rev-vdW-DF2 gives the Si-terminated MoSi₂(101̄1) slab (hexagonal bulk structure) with SiH₂CH₃ adsorbed (remark: some starts fell apart, so it may be short-lived) a shortest bond from adsorbate Si to surface Si of 2.33 Å, a shortest bond from adsorbate Si to surface Mo of 2.81 Å, a shortest bond from adsorbate H to surface Mo of 1.86 Å, a C-H bond length within the adsorbate of 1.10 Å, a C-Si bond length within the adsorbate of 1.88 Å and a longest Si-H bond length within the adsorbate of 1.61 Å.
r2SCAN on HSE06 geometries gives a gallium–aluminum defect pair (Ga_Si–Al_Si) in c-silicon (charge -1, spin 1/2, about C3v symmetry, nucleus: Al with 3 Si at 2.41 Å and 1 Ga at 2.60 Å, part of the defect, 2.6 Å from the atom with the most spin) a quadrupole coupling eQVzz/h of ²⁷Al of 11.1 MHz and a net spin on the atom (in its Voronoi cell) of 0.239 electrons.
LAK on r2SCAN geometries gives a Zn atom (bonded to 4 O; 2.83 Å from the defect) at an O vacancy (charge +2; the missing O was bonded to 1 In, 1 Ga and 2 Zn; nearest metals Ga at 2.4 Å, In at 2.5 Å, Zn at 2.5 Å, Zn at 2.8 Å and Ga at 3.2 Å) in low-density amorphous InGaZnO₄ (5.53 g/cm³) (remark: such values missed their lab check; a learned potential made the glass) a quadrupole coupling C_Q of ⁶⁷Zn of -26.3 MHz.
ωB97M-V//ωB97X-D3(BJ) predicts that the gas-phase dissociation MoEtCl4⁺ (rearranged) → MoCl4⁺ + C2H5 (remark: not checked against measurements) has a dissociation energy at 0 K of 2.14 eV.
r2SCAN gives Sc at the symmetric Σ7 (213̄0)[0001] tilt GB in hexagonal close-packed Ru (substituting for Ru, 1.64 solute atoms per nm²) a shortest Sc-Ru distance of 2.74 Å, a Bader charge of the Sc solute of 1.60 e and an expansion normal to the boundary, relative to the clean one of 0.08 Å.
RPBE//r2SCAN+rVV10 gives an inhibitor layer of phenol (bound by phenol → C6H5O* + ½ H2) on clean Mo(110) surface (1.54 nm² cell) (remark: r2SCAN+rVV10 missed its lab check on layers' densities and losses; its electronic state is in doubt) a reaction energy per added molecule (from 2.6 to 3.3 per nm²) of 0.87 eV.
rev-vdW-DF2//r2SCAN+rVV10 gives the reaction O-H* + CoCp2 → O-Co(C5H5)* + CpH (CoCp2 = bis(cyclopentadienyl)cobalt) at a full inhibitor layer of (dimethylamino)trimethylsilane (bound by SiMe3(NMe2) + H* → SiC3H9* + C2H7N; 2.8 per nm²) on amorphous SiO₂ surface bearing 4.1 OH groups per nm² (1.45 nm² cell) (remark: not checked against measurements; one patch of a glass that a learned potential made; the slab has a lower form) a reaction energy (from the separated reactants to the separated products) of 1.16 eV.
transition-state theory on rev-vdW-DF2//r2SCAN+rVV10 (no better than guessing on published processes) predicts that the initial uptake of bis(ethylcyclopentadienyl)ruthenium with no inhibitor on Ru(0001), with a full layer of H in fcc hollows versus methylated amorphous SiO2 (a model of SiOCH), with 2.8 Si-CH3 and 1.4 OH per nm² (precursor at 10 Pa) (remark: this method missed its lab check on sticking probabilities; first steps on ideal surfaces, not a film's selectivity; one patch of a glass that a learned potential made; the slab may have a lower form; this approach missed its lab check on selectivity; uptake on H-covered Ru may be too high; uptake on SiOCH may be too high) has a log10 of the uptake rate on H-covered Ru over that on SiOCH (250 °C) of 4.6 and a log10 of the uptake rate on H-covered Ru over that on SiOCH (350 °C) of 3.2.
r2SCAN-D4//ωB97X-D3(BJ) gives the gas-phase dissociation InCp → In + Cp (remark: not checked against measurements) a bond dissociation energy at 0 K of 3.12 eV.
RPBE-D3//r2SCAN+rVV10 gives AlMe3 adsorbed on bare bixbyite In2O3(111) (coverage 0.56 per nm², reacted: split into AlCH3 (on O) and C2H6 (unbound), 2 Al-C bonds opened and 1 C-C bond formed) (remark: not checked against measurements; electrons probably enter the slab's conduction band, so it's sensitive to the cell and method; counts from the monomer, though the vapour can be largely dimers; other products may be lower) a reactive adsorption energy from the gas (negative if exothermic) of -4.23 eV.
rev-vdW-DF2 predicts that the reaction Al(MeCp)Cl* → AlCl* + (MeCp)* on Al/Sc-terminated Al3Sc(111) (remark: the saddle is mainly another motion than the bond's breaking) has a Al-C distance in the transition state (breaking bond) of 2.24 Å, a magnitude of the transition state's imaginary frequency (rigid slab) of 56 cm-1 and a zero-point correction to the forward barrier of 0.00 eV.
PBEsol + transition-state theory with r2SCAN vibrations gives HfSi (Pnma) (0.2 at.% excess Si) (remark: the same calculation in r2SCAN missed its lab check on diffusion in compounds; a lower path may exist) a Arrhenius activation energy at 300 °C of the net-transport (not tracer) diffusivity of whole formula units (along a) of 4.59 eV, a log10 of the net-transport (not tracer) diffusivity of whole formula units in cm²/s at 100 °C (along a) of -65.3, a log10 of the net-transport (not tracer) diffusivity of whole formula units in cm²/s at 300 °C (along a) of -43.9 and a log10 of the net-transport (not tracer) diffusivity of whole formula units in cm²/s at 400 °C (along a) of -37.8.
DD-r2SCAN + one-dimensional multiphonon theory with HSE06 coupling gives Sr on Hf's site next to interstitial H in monoclinic HfO2 (P21/c) (net spin 1 μB at charge -2 and 0 μB at charge -3) (remark: one charge is never the lowest (negative U); the pair isn't bound at some charges; one vibration describes it poorly; depends on where the coupling is taken; such values missed their lab check badly, and real capture can be far faster) a direct multiphonon capture cross-section at 300 K (electron capture at charge -2) of 4.6e-20 cm².
PBE0-D3(BJ)/SMD//B3LYP-D4 predicts that the wet-chemical oxidation of the silicon–germanium bond in SiH(GeH₃)(OH)–GeH₃ (SiGe cluster model) by aqueous peracetic acid (3 further explicit waters, etchant at 1 mol/L, multistep oxidation) (remark: this method missed its lab check; ωB97M-V's barriers for Ge and SiGe are far above those from measured etch rates) has a Gibbs energy barrier at 25 °C (largest rise from the reactants or any minimum reached first) of 70.7 kJ/mol and a log10 of the Eyring rate per bond in s⁻¹ (25 °C, 1 mol/L of etchant) of 0.4.
transition-state theory with Eckart tunneling on r2SCAN-D4//ωB97X-D3(BJ) gives the ligand redistribution SnCl₄(g) + Al(C₂H₅)₃(g) → Sn(C₂H₅)Cl₃(g) + Al(C₂H₅)₂Cl(g) (remark: not checked against measurements; overstated, as the saddle lies below the reactants) a log10 of the rate constant in cm³ molecule⁻¹ s⁻¹ (100 °C, high-pressure limit) of -14.2, a log10 of the rate constant in cm³ molecule⁻¹ s⁻¹ (200 °C, high-pressure limit) of -14.5, a log10 of the rate constant in cm³ molecule⁻¹ s⁻¹ (300 °C, high-pressure limit) of -14.6 and a log10 of the rate constant in cm³ molecule⁻¹ s⁻¹ (400 °C, high-pressure limit) of -14.7.
r2SCAN on r2SCAN+rVV10 geometries gives a free-standing (-111) film of 5 cation layers cut from monoclinic (P21/c) ZrO2 (with 2 H2O taken up on each face per 44 Å² cell) (remark: the same calculation in r2SCAN+rVV10 missed its lab check) a surface energy (mean of both faces, relative to the crystal and free H2O at 0 K) of 0.2 J/m² and an energy change from the bare film (per H2O taken up, negative if favorable) of -1.296 eV.
r2SCAN+rVV10 gives the orthorhombic antipolar polymorph of Hf₀.₅Zr₀.₅O₂ with Pbca symmetry (clamped to the polar phase's (111) plane at -2% biaxial strain, in its own lowest orientation, one quasi-random Hf16Zr16O64 cell) (remark: not checked against measurements) a calculated band gap of 4.6 eV.
ωB97M-V//ωB97X-D3(BJ) gives ion-pair production in the gas phase (e + RuOBr → RuO⁺ + Br⁻ + e) (remark: not checked against measurements; a ground state's spin is unsure) a thermochemical threshold energy at 0 K of 8.15 eV.
scalar-relativistic r2SCAN predicts that a pair of neutral Sr and Ag atoms in vacuum (lowest electronic state found, relative to the separate atoms) (remark: not checked against measurements) has an interaction energy (2.2 Å apart) of 0.298 eV, an interaction energy (2.4 Å apart) of -0.735 eV and an interaction energy (2.6 Å apart) of -1.235 eV.
PBEsol gives the band of the bend of SiH bonded to Cl and two Ge (mixed with the wag of SiH2 bonded to two Ge; the lower in wavenumber of 2 such; one mode per cell) at the reacting site before the step Cl* + H* → HCl(g) (with both atoms from the first of two neighbouring top atoms that aren't dimerised (SiH-Cl and SiH-H); each site atom also has an outer H) on otherwise H-covered Ge(001)-2×1, with its top layer of Si (2.6 nm² cell) (remark: not checked against measurements) an infrared intensity (per cell, field normal to the surface) of 0.0 km/mol.
PBEsol gives zinc-blende gallium arsenide an on-site force constant of As (in any direction) of 10.9 eV/Å².
r2SCAN+rVV10 gives the reaction N-AlEt2* + NH3 + NH3 → N-AlEt(NH2)* + C2H6 + NH3 (co-reactant's ligand exchange; following N-H* + AlEt3 → N-AlEt2* + C2H6; the grafted Al is bonded to one N and one NH2 of the surface) on AlN(10-10), with one NH2 on each top Al and one H on each top N (0.93 nm² cell) (remark: not checked against measurements) a co-adsorption energy of both molecules before reaction (negative if bound) of -0.87 eV, a reaction energy (from the separated reactants to the separated products) of -0.70 eV, a reaction energy (from the separated reactants to the separated products, at the best site found) of -1.29 eV, a reaction energy (from the separated reactants to the adsorbed products, before desorption) of -1.54 eV and a desorption energy of both gaseous products of 0.83 eV.
binary-encounter-Bethe (BEB) theory on Hartree-Fock orbitals with an ωB97M-V threshold predicts that gaseous CBr2I2 (name: dibromodiiodomethane) (remark: not checked against measurements) has a total electron-impact ionization cross section at 10 eV of 0.163 Å², a total electron-impact ionization cross section at 12 eV of 1.56 Å², a total electron-impact ionization cross section at 15 eV of 4.88 Å², a total electron-impact ionization cross section at 20 eV of 9.84 Å², a total electron-impact ionization cross section at 30 eV of 15.6 Å² and a total electron-impact ionization cross section at 50 eV of 19.2 Å².
r2SCAN+rVV10 gives O2 adsorbed on amorphous Si3N4 with 4.3 NH2 and 4.3 NH per nm² (coverage 0.86 per nm², intact) (remark: not checked against measurements; one small patch, and a learned potential made the glass; the surface is metastable, as it has a lower form; at best metastable, as a reacted form is lower in r2SCAN+rVV10) an adsorption energy (negative if bound) of -0.18 eV.
PBE0-D3(BJ) gives the gas-phase reaction Al(nPr)Cl2 → AlCl2 + nPr a Al-C distance to the leaving ligand in the reactant of 1.940 Å, a total Wiberg-Mayer bond order to the leaving ligand of 0.82, a relaxed force constant of the bond that breaks of 234 N/m, a Bader charge on the leaving ligand in the reactant of -0.68 e and an electronic dissociation energy to unrelaxed fragments of 362 kJ/mol.
HSE06-D3(BJ)//r2SCAN+rVV10 predicts that the etch step (*Ge)2(*SiH)GeH + H2O2(g) → (*Ge)(*SiH)GeH(OH) + *Ge(OH) (H2O2 breaking the Ge-Ge back bond) on Si₀.₅Ge₀.₅(100)-(2×1) slab with every dimer atom bonded to a single H (1.22 nm² cell) (remark: not checked against measurements; one random arrangement of the alloy; other bonds change too) has a reaction energy (from the separated reactants to the product) of -2.58 eV.
ωB97M-V//ωB97X-D3(BJ) predicts that gaseous WO2Br⁺ (cation of: bromodioxotungsten) has a ground-state spin multiplicity of 1.
HSE06 gives zinc on the germanium site in alpha-quartz germanium dioxide (P3₁21, #152) (remark: the host's gap may be too narrow) a transition level above valence band (-1/-2) of 3.00 eV and a transition level below conduction band (-1/-2) of 2.85 eV.
HSE06 predicts that a vacancy–chlorine defect pair (V_C–Cl_C) in 4H-silicon carbide (on the hexagonal site of C and the hexagonal site of C, net spin 0 μB at charge +1 and 1 μB at charge 0) (remark: such energies were too low in their lab check) has a vertical emission energy if radiative (electron capture at charge +1) of 0.15 eV, a vertical photoionization energy (electron release from charge 0) of 1.30 eV, a vertical emission energy if radiative (hole capture at charge 0) of 1.85 eV and a vertical photoionization energy (hole release from charge +1) of 2.99 eV.
r2SCAN-D4//ωB97X-D3(BJ) gives the gas-phase reaction Si(CH3)3(NHSi(CH3)3) + Si(NH2)(OSiH3)3 → Si(CH3)3(NHSi(OSiH3)3) + Si(CH3)3(NH2) (second reactant: a molecular model of an amino group on oxide; surface modeled: silicon oxynitride) (remark: not checked against measurements) a reaction enthalpy at 298 K of -6.2 kJ/mol.
HSE06 gives an O vacancy in the interfacial region of orthorhombic Hf₀.₅Zr₀.₅O₂(100) on amorphous SiO₂ (3.0 Å into the amorphous SiO2 from interface 1, at a site bonded to 2 Si) (remark: one site in one model; this method missed its lab check; includes rebonding) a mass-weighted displacement ΔQ between the charge states (+2/0) of 14.4 amu^½ Å.
HSE06//r2SCAN+rVV10 predicts that monolayer MoS2, after adsorbing 0.7 O per nm² (1.40 nm² cell) has a highest occupied level of the slab (relative to vacuum) of -6.66 eV and a lowest unoccupied level of the slab (relative to vacuum) of -4.54 eV.